{"formula": "tetragonal LaPtGa3", "sg": "I4mm, No. 107", "case": "(100) surface plane, 8.7 Å film", "xc": "rev-vdW-DF2", "work function [eV]": 4.1}
{"formula": "K2RuBr6", "sg": "C2/m", "case": "(001) surface, 11.8 Å film", "xc": "v2-sregTM", "electron affinity [eV]": 5.5}